formula, symmetry, functional, result
SbSe₂, C2/m, "an optimally tuned hybrid (PBE-based, with a spin-orbit correction)", computed Eg^dir − Eg (optimally tuned hybrid) 0.08 eV
Ag₃TaTe₄, P4̄3m, "an optimally tuned hybrid (PBE-based, with a spin-orbit correction)", computed Eg^dir − Eg (optimally tuned hybrid) 0.49 eV
Cu₂InAlTe₄, I4̄, "an optimally tuned hybrid (PBE-based, with a spin-orbit correction)", computed Eg^dir − Eg (optimally tuned hybrid) 0.00 eV
P₄O₇, P2₁/c, an optimally tuned hybrid (PBE-based), computed Eg^dir − Eg (optimally tuned hybrid) 0.14 eV; SR exact-exchange weight from optimal tuning 45.7 %; position variance ⟨r²⟩ − ⟨r⟩² of the tuning Wannier function 1.89 Å²
Ba₂SrMoO₆, P2₁/c, "an optimally tuned hybrid (PBE-based, with a spin-orbit correction)", computed Eg^dir − Eg (optimally tuned hybrid) 0.08 eV
AcNbO4, I41/a, "an optimally tuned hybrid (PBE-based, with a spin-orbit correction)", computed Eg^dir − Eg (optimally tuned hybrid) 0.07 eV
Al₂GeTe, I4̄2d, "an optimally tuned hybrid (PBE-based, with a spin-orbit correction)", computed Eg^dir − Eg (optimally tuned hybrid) 0.00 eV
SrPbLa₈Si₆O₂₆, P3, "an optimally tuned hybrid (PBE-based, with a spin-orbit correction)", computed Eg^dir − Eg (optimally tuned hybrid) 0.10 eV